Simulation summary

amorphous InGaZnO4 of low density (4.75 g/cm³), Ga atom (bonded to 5 O; 2.97 Å from the defect) at interstitial H (charge -1; as H on metal; nearest metals In at 1.8 Å, Ga at 3.0 Å, Ga at 3.0 Å, In at 3.0 Å and Zn at 3.1 Å) by r²SCAN (remark: such values missed their lab check; a learned potential made the glass; usually not the lowest form at this charge) => quadrupole coupling C_Q of ⁷¹Ga -18.7 MHz, field-gradient asymmetry η 0.43